{"compound": "ZrCl4 on freestanding 1L-WSe2", "system": "non-dissociative adsorption, θ = 0.66 nm⁻²", "method": "r2SCAN+rVV10", "shortest nonbonded distance from adsorbate Zr to surface Se [Å]": 3.89, "largest change in Zr-Cl bond length on adsorption [Å]": 0.005}